Simulation summary

rev-vdW-DF2 gives adsorbed CCHCHCHC(C)CHC on Ru(0001) with preadsorbed CO at 3.9 per nm² (simulation cell of 1.02 nm² in the surface plane) a net Bader charge on the adsorbate of -1.23 e, a work function change on adsorption of -0.54 eV and a highest harmonic wavenumber of the adsorbate of 3078 cm-1.
r2SCAN+rVV10 predicts that NF3 adsorbed on amorphous SiO2 with 4.1 Si-CH3 per nm² (coverage 0.69 per nm², intact) (remark: one small patch, and a learned potential made the glass; at best metastable, as a reacted form is lower in r2SCAN+rVV10) has a net Bader charge on the adsorbate of -0.02 e and a vacuum level shift on adsorption of 0.01 eV.
rev-vdW-DF2 predicts that the SiHOC(CF₃)(CHC(CF₃)(O)) surface species on Cu(111) has a net Bader charge on the adsorbate of -0.69 e, a work function change on adsorption (one adsorbate per 1.41 nm²) of 0.29 eV and a highest harmonic wavenumber of the adsorbate of 3078 cm-1.
rev-vdW-DF2 predicts that Al(CH₃)I/Mo(111) (remark: some starts fell apart, so it may be short-lived) has a net Bader charge on the adsorbate of -0.10 e, a work function change on adsorption (one adsorbate per 1.2 nm²) of -0.03 eV and a highest harmonic wavenumber of the adsorbate of 2969 cm-1.
r2SCAN+rVV10 gives TiF₄ on Ir(111) with one fcc-hollow O per four surface Ir atoms in a (2×2) arrangement (associative (non-dissociative) adsorption at 0.98 nm⁻²) (remark: partly dissociated, with a bond stretched by over 18%; a bond of the surface opens) a net Bader charge on the adsorbate of -0.22 e and a work function change on adsorption of 0.92 eV.
r2SCAN+rVV10 gives ZrCp(NMe2)3 adsorbed on Si(110), with one H on each top Si atom (associative (non-dissociative) adsorption at 0.80 nm⁻²) a net Bader charge on the adsorbate of 0.00 e and a vacuum level shift on adsorption of -0.15 eV.
r2SCAN+rVV10 predicts that BMe3 adsorbed on hydroxylated monoclinic HfO2(-111), with 2.3 terminal OH and 2.3 bridging OH per nm² (associative (non-dissociative) adsorption at 0.76 nm⁻²) has a net Bader charge on the adsorbate of -0.02 e and a vacuum level shift on adsorption of 0.44 eV.
r2SCAN+rVV10 predicts that AlEt3 adsorbed on hydroxylated α-Al2O3(0001), with 15.3 bridging OH per nm² (associative (non-dissociative) adsorption at 0.73 nm⁻²) has a net Bader charge on the adsorbate of 0.04 e and a vacuum level shift on adsorption of 0.76 eV.
rev-vdW-DF2 predicts that Rh(CH₃C(O)CHC(CH₂)O)(CO)₂ adsorbed on the Rh(211) surface has a net Bader charge on the adsorbate of -0.81 e, a work function change on adsorption (one adsorbate per 1.78 nm²) of 0.11 eV and a highest harmonic wavenumber of the adsorbate of 3085 cm-1.
rev-vdW-DF2 predicts that MoO(NH)Cl₄ on Mo/N-terminated β-Mo₂N(001) has a net Bader charge on the adsorbate of -2.38 e, a work function change on adsorption (one adsorbate per 1.08 nm²) of 1.18 eV and a highest harmonic wavenumber of the adsorbate of 3357 cm-1.